DFT results

Crystal	Symmetry	System	Theory	Remark	Result
RhPd8	I4/mmm	ε_biax = +0.75% in the (001) plane	DFT (PBEsol)	-	average volume per atom 14.5 Å^3/atom
PbSb2O6	P-31m	ε_biax = -4.5% in the (0001) plane	DFT-LDA	-	conduction-band effective mass 0.36 m_0
Li2WF6	P-31c	-	PET-MAD-S 1.6 (machine-learned potential)	-	average volume per atom 11.1 Å^3/atom
Ca3Zn2Ga	P-3m1	-	WC	-	calculated bandgap energy 0.00 eV
V3CAs	Cmcm	-	DFT (PBEsol)	-	Debye temperature from elastic wave velocities 516.6 K
In2Al2SeS3	Cm	Cm order with 60% unlike pairs	DFT (PBEsol)	-	electronic density of states near the Fermi level (within about 0.4 eV) 0.081 states/eV per atom; energy relative to the Cm ordering with 40% unlike pairs -9.643 meV atom⁻¹
TiGe2SiO8	Cmmm	-	MACE-MPA-0 (machine-learned potential)	-	lowest zone-centre optic mode frequency (negative when imaginary) 171.2 cm⁻¹
Co5PdAl6	Cmmm	-	LAK	-	net magnetic moment μ 0.23 μB per atom
FeCuGa2	P4/mmm	+1.2% uniaxial strain along [001]	SevenNet-0 (machine-learned potential)	-	average volume per atom 13.0 Å^3/atom
LaFe2Si	P63/mmc	-	r2SCAN meta-GGA	-	cell parameter a 4.098 Å; unit cell dimension c 10.35 Å; density 6.151 g/cm³; ⟨dNN⟩ 2.498 Å
GeSeTe	-	sheet, -1% biaxial strain in its plane	PBEsol+SOC	-	electronic density of states near the Fermi level (within about 0.2 eV) 0.691 states/eV per atom
Cd6S2SeTe3	Cm	ε_biax = -1% in the (001) plane	DFT (PBEsol)	doubtful: the gap is so narrow that the bands may be inverted	harmonic mean of the directional hole effective masses 0.117 m_0